Simulation summary

DFT-PBEsol gives a Mo_V center (next to 4 Al and 8 V) in intermetallic V5Al3 [C2/m, No. 12] (1 of 20 replaced) a substitution energy of 0.13 eV.
DFT (LDA) gives Ag substituting for Ni in TaNi [P63/mmc] (1 in 18) (remark: doubtful: it includes the strain energy of another functional's geometry) a substitution energy of 1.65 eV.
DFT (r2SCAN) predicts that a Co_Pt center in intermetallic Pt3In2 [P6_3/mmc, No. 194] (1 of 24 replaced) has a substitution energy of 1.28 eV.
DFT (r2SCAN) predicts that a Mn_Co center (site 1 of 3) in intermetallic Co5Ni3 [Cmmm, No. 65] (1 of 20 replaced) has a substitution energy of -0.10 eV.
hybrid DFT (HSE06) gives a Mn_Cr center in chromium hafnium carbide Cr2Hf2C3 [P-1, No. 2] (1 of 10 replaced) (remark: doubtful) a substitution energy of -3.00 eV.
DFT (r2SCAN) gives a Zn_Rh center in intermetallic Mn2Ir9Rh [P4/mmm, No. 123] (1 of 4 replaced) a substitution energy of -0.05 eV.
optB88-vdW predicts that a W_Zr center in intermetallic ZrIr2Pd [P4/mmm, No. 123] (1 of 8 replaced) (remark: doubtful: it includes the strain energy of another functional's geometry) has a substitution energy of 2.10 eV.
DFT (r2SCAN) predicts that Cd substituting for Li in NaLiPo [P4/nmm] (1 in 8) has a substitution energy of 2.21 eV.
PET-OMAD-S (machine-learned potential) predicts that a Hf_Y center in magnesium yttrium rhodium phosphide MgY2Rh4P3 [C222, No. 21] (1 of 6 replaced) has a substitution energy of 0.90 eV.
rVV10 predicts that an O_F center (next to 1 Au) in copper gold fluoride CuAuF5 [C2/c, No. 15] (1 of 20 replaced) has a substitution energy of 2.33 eV.
DFT (LDA) predicts that Bi substituting for Po in FrLiZnPo2 [I-4m2] (1 in 10) (remark: doubtful: it includes the strain energy of another functional's geometry) has a substitution energy of 1.52 eV.
optPBE-vdW predicts that a Ga_Zn center in barium gold zinc phosphide Ba3Au2Zn2P4 [P-3m1, No. 164] (1 of 8 replaced) (remark: doubtful: it includes the strain energy of another functional's geometry) has a substitution energy of 0.41 eV.